Computed values

LAK on r²SCAN geometries run on amorphous InGaZnO4, Zn atom (bonded to 3 O; to 4 O without the defect; 2.11 Å from the defect) at an O vacancy (charge 0; the missing O was bonded to 2 Ga and 1 Zn; nearest metals Ga at 1.1 Å, Zn at 2.1 Å, Ga at 2.8 Å, Ga at 3.0 Å and Ga at 3.2 Å) (remark: such values missed their lab check; a learned potential made the glass) finished: zinc-67 quadrupolar coupling C_Q = 55.3 MHz